DFT results

crystal	case	method	remark	ΔE(stoichiometric → N-rich interface), with N taken from N₂ at 0 K, uncorrected [eV per N added]
a shorted capacitor of wurtzite Al0.67Sc0.33N (0001) between Ti-ended TiN(111) electrodes	8 cation planes thick, ordered alloy with zigzag chains of the rarer cation, rock-salt TiN strained to fit the film, abrupt single-domain model, with 2/3 N added for each outermost cation at its top interface, polarized away from the top interface	LDA on r2SCAN+rVV10 geometries	not checked against measurements; the electrode is strained by up to 5.6%; an electrode reconstructed; includes any change in the interface's reconstruction	-0.98
short-circuited Al(111)/wurtzite Al₀.₆₇Sc₀.₃₃N(0001)/Al(111) capacitor	8 cation planes thick, ordered alloy with zigzag chains of the rarer cation, fcc Al strained to fit the film, abrupt single-domain model, with 1/3 N added for each outermost cation at its top interface, polarized away from the top interface	LDA on r2SCAN+rVV10 geometries	not checked against measurements; an electrode reconstructed; an electrode reconstructed in the reference capacitor; includes any change in the interface's reconstruction	-2.88
a shorted capacitor of wurtzite Al0.67Sc0.33N (0001) between Pt(111) electrodes	8 cation planes thick, ordered alloy with zigzag chains of the rarer cation, fcc Pt strained to fit the film, abrupt single-domain model, with 2/3 N added for each outermost cation at its top interface, polarized away from the top interface	PBEsol on r2SCAN+rVV10 geometries	not checked against measurements; an electrode reconstructed; includes any change in the interface's reconstruction	1.05
short-circuited Mo(110)/wurtzite Al₀.₆₇Sc₀.₃₃N(0001)/Mo(110) capacitor	8 cation planes thick, ordered alloy with zigzag chains of the rarer cation, bcc Mo strained to fit the film, abrupt single-domain model, with 2/3 N added for each outermost cation at its top interface, polarized away from the top interface	PBEsol on r2SCAN+rVV10 geometries	not checked against measurements; an electrode reconstructed; includes any change in the interface's reconstruction	-0.70